Compound  Space group  Functional  Result
Ir6Zn5Ge  Cmmm, no. 65  r2SCAN  average interband ε₂ between 800 and 2500 nm 15
Cu3Zn  Pm-3m, no. 221  r2SCAN  electric field gradient V_zz at Cu -1.91 ×10²¹ V/m²; asymmetry parameter of the electric field gradient at Cu 0.00; magnitude of e²qQ/h at the Cu site 10.2 MHz; highest Cu NQR frequency 5.09 MHz; electric field gradient V_zz at Zn 0.00 ×10²¹ V/m²
Fe3Ni12Si  P4/mmm  r2SCAN  first-neighbor distance r(Ni–Ni) 2.45 Å; NN Ni–Si separation 2.45 Å; NN Fe–Ni separation 2.48 Å
YNi2P2  I4/mmm  r2SCAN  worst-axis ρ_0λ 17.6 ×10⁻¹⁶ Ω m²
Y6P3TeS2  C2/m, no. 12  r2SCAN  calculated bandgap 0.00 eV
CoPd2Ag  P4/mmm, no. 123  r2SCAN  magnetic moment per atom 0.00 μB/atom
La4Rh3Si  Pmm2  r2SCAN  ε_2 at 3 eV excluding the intraband (Drude) term 15; ε_2 at 5 eV excluding the intraband (Drude) term 7.0
Tl3BiTe  P2_1/m, no. 11  r2SCAN+rVV10  electric field gradient V_zz at Bi -56.4 ×10²¹ V/m²; asymmetry parameter of the electric field gradient at Bi 0.24; magnitude of e²qQ/h at the Bi site 575 MHz; highest Bi NQR frequency 95.4 MHz; electric field gradient V_zz at Te 7.48 ×10²¹ V/m²; asymmetry parameter of the electric field gradient at Te 0.46